First-principles data

Task: estimate the PBEsol on HSE06 geometries result for Hf on Al's site next to a vacancy of N in wurtzite AlN [P63mc] (charge +1, spin 1/2, about Cs symmetry).
Answer: net spin on all the Al atoms 0.40 electrons, net spin on all the Hf atoms 0.33 electrons and net spin on all the N atoms 0.27 electrons

Task: estimate the DD-PBE0 on HSE06 geometries result for the Zn$_{Al}$–H$_{i}$ center in alpha-Al$_{2}$O$_{3}$ [R$\bar{3}$c] (q = -1, S = 1/2, approximately C3 symmetry) (remark: this charge is never the stable one).
Answer: net spin on all the Al atoms 0.00 electrons, net spin on all the H atoms 0.65 electrons, net spin on all the O atoms 0.33 electrons and net spin on all the Zn atoms 0.03 electrons